Simulation summary

## bulk Ge (Fd-3m) containing P_Ge defects at a site fraction of 1.85% (8.1×10²⁰ cm⁻³), periodic array of neutral dopants, at the undoped r2SCAN lattice, no spin-orbit coupling, conduction band edge taken at L
HSE06 on r²SCAN geometries results
remark: this method missed its lab check; the band edge that is followed isn't the host's outermost in this method
theoretical band gap change of the undoped host at the same electron concentration in a jellium background: -0.035 eV